DFT results

## Mg14InSb (space group P-6m2)
MACE-MPA-0 (machine-learned potential) results
formation energy: -0.05 eV/atom

## zirconium orthogermanate (space group I-4m2), (110)-plane biaxial strain: +1.5%
HSE06@PBE results
computed smallest direct gap: 4.836 eV